First-principles data

Q: What does r2SCAN on HSE06 geometries give for a nearest-neighbor P_Si–V_N pair in beta-Si₃N₄ (charge +1, spin 1/2, on the N site with 3 Si at a mean 1.74 Å, about C1 symmetry, nucleus: Si with 4 N at 1.73 Å, 5.89 Å from the atom with the most spin) (remark: this charge is never the stable one)?
A: The net spin on the atom (in its Voronoi cell) is 0.008 electrons.

Q: What does PBEsol on HSE06 geometries give for interstitial C in 3C-SiC in F-43m (3C polytype, charge +1, spin 1/2, about D2 symmetry, nucleus: Si with 4 C at 1.88 to 1.90 Å, 3.49 Å from the atom with the most spin, mean of 4 alike)?
A: The net spin on the atom (in its Voronoi cell) is 0.001 electrons.

Q: What does DD-PBE0 on HSE06 geometries give for a nearest-neighbor Al_Si–Crᵢ pair in diamond cubic Si in Fd3̄m (charge +1, spin 2, about Cs symmetry, nucleus: Si with 3 Si at 2.34 to 2.39 Å, 1 Al at 2.47 Å and 1 Cr at 2.75 Å, 2.75 Å from the atom with the most spin)?
A: The net spin on the atom (in its Voronoi cell) is 0.067 electrons.

Task: estimate the r2SCAN on HSE06 geometries result for Moᵢ in monoclinic HfO₂ (charge +3, spin 1/2, about C1 symmetry, nucleus: Hf with 7 O at 2.06 to 2.21 Å, 2.89 Å from the atom with the most spin).
Answer: net spin on the atom (in its Voronoi cell) 0.050 electrons

Q: What does r2SCAN on HSE06 geometries give for a nearest-neighbor Al_Si–Ge_Si pair in quartz (SiO₂) in P3₂21 (charge 0, spin 1/2, about C1 symmetry, nucleus: Si with 4 O at 1.60 to 1.62 Å, 3.89 Å from the atom with the most spin) (remark: HSE06, which gave the structure, may spread the hole too far)?
A: The net spin on the atom (in its Voronoi cell) is -0.002 electrons.